According to LDA, a two-dimensional (2D) nanosheet of BiSbSe2Te has an ionization potential of 5.65 eV.
At the r2SCAN level, a sheet of Sn2Ge2P2IBr (+1.5% biaxial strain in its plane) (remark: doubtful) shows an ionization potential of 5.43 eV.
At the PW91 level, a two-dimensional (2D) nanosheet of BSb shows an ionization potential of 4.51 eV.
According to PBEsol, a two-dimensional (2D) nanosheet of As2Te3 (-0.75% uniaxial strain along a shortest lattice vector) has an ionization potential of 4.70 eV.
At the r2SCAN level, a two-dimensional (2D) nanosheet of La2GeBr2 (+1.6% biaxial strain in its plane) shows an ionization potential of 4.91 eV.
According to HSE06@PBE, a two-dimensional (2D) nanosheet of Bi2Te2Se (+2% biaxial strain in its plane) has an ionization potential of 5.80 eV.
At the SCAN level, a two-dimensional (2D) nanosheet of SnHf2S3Se3 (remark: doubtful) shows an ionization potential of 6.42 eV.
According to PBE0@PBE, a two-dimensional (2D) nanosheet of Zn2NI (remark: doubtful) has an ionization potential of 5.81 eV.
According to HSE06@PBE, a two-dimensional (2D) nanosheet of zirconium telluride ZrTe2 has an ionization potential of 5.71 eV.
According to PBE, a sheet of Al6Se5S has an ionization potential of 5.82 eV.
At the RPBE level, a sheet of CrGaS2Cl2 (remark: doubtful) shows an ionization potential of 6.43 eV.
According to r²SCAN+rVV10, a sheet of CoBr2 (remark: not the ground state; doubtful) has an ionization potential of 6.64 eV.